{"formula": "intermetallic V2Mo6MnFe (10-14) surface", "sg": "R3m", "xc": "r2SCAN", "surface energy [J/m2]": 2.99}
{"formula": "AsB2P (112) surface", "sg": "P-4m2", "xc": "r2SCAN+rVV10", "surface energy [J/m2]": 2.00}
{"formula": "Ba3O12Sc2SrTa2 (11-1) surface", "sg": "P21/m", "xc": "r2SCAN", "surface energy [J/m2]": 1.29}
{"formula": "Zr3TiO8", "sg": "P21", "case": "(211) surface", "xc": "r2SCAN+rVV10", "surface energy [J/m2]": 1.50}
{"formula": "sodium cobalt platinum oxide (NaCoPtO4)", "sg": "Imma", "case": "(110) facet, non-spin-polarized", "xc": "r2SCAN", "surface energy [J/m2]": 1.28}
{"formula": "O8PoTh3 (10-17) surface", "sg": "R-3m", "xc": "r2SCAN", "surface energy [J/m2]": 1.05}
{"formula": "yttrium copper tin sulfide (Y3CuSnS7)", "sg": "P63", "case": "(10-11) facet", "xc": "r2SCAN", "remark": "may be polar", "surface energy [J/m2]": 0.66}
{"formula": "intermetallic HfTiNb3Tc (100) surface", "sg": "P4mm", "xc": "PBEsol", "surface energy [J/m2]": 2.35}
{"formula": "AsPt3Te (0001) surface", "sg": "R-3m", "xc": "r2SCAN+D4", "surface energy [J/m2]": 0.27}
{"formula": "Ca2AlTaN4", "sg": "I-4", "case": "(213) surface", "xc": "r2SCAN", "remark": "perhaps lowered by a distortion", "surface energy [J/m2]": 1.70}
{"formula": "KZnInSbAs", "sg": "Pnma", "case": "(201) surface", "xc": "r2SCAN+rVV10", "remark": "may be polar", "surface energy [J/m2]": 0.61}
{"formula": "Ag3Sn2Ge3P6", "sg": "I-43m", "case": "(411) surface", "xc": "r2SCAN+rVV10", "remark": "perhaps lowered by a distortion", "surface energy [J/m2]": 1.10}